First-principles data

[r2SCAN+rVV10] Au(001)–LiF(001) interface: equilibrium interface separation d_eq = 2.93 angstrom